{"compound": "Tl2ICl", "space_group": "Amm2", "system": "(001) plane strained biaxially by +1%", "method": "rVV10", "E_strain [meV atom⁻¹]": 1.006, "average in-plane stress (tensile positive) [GPa]": 0.443}